crystal, space group, system, functional, remark, highest-frequency Γ mode without LO–TO splitting [cm^-1]
KHS, P21/m, -, DFT-r2SCAN, without LO-TO splitting, 2652
ordered In0.6Al0.4As0.2Sb0.8, "R3m, rhombohedral", -, DFT-PBEsol, without LO-TO splitting, 343
A15 niobium stannide, "Pm-3n, cubic", -1% [111] uniaxial strain, MACE-MPA-0 (machine-learned potential), without LO-TO splitting, 151
Br2ClTl3, "P-3m1, trigonal", -, MACE-MPA-0 (machine-learned potential), without LO-TO splitting, 167